{"compound": "Ge₂N₂O", "space_group": "Cmc2₁, no. 36", "system": "uniaxially strained by +1.2% along [001]", "method": "HSE06@PBE", "computed band gap [eV]": 3.92}
{"compound": "iron thiophosphate (FePS₃)", "space_group": "C2/m, no. 12", "system": "biaxial ε∥ = +1.2%, (001) plane", "method": "optB88-vdW", "remark": "not the ground state", "total magnetic moment per atom [μB/atom]": 0.00}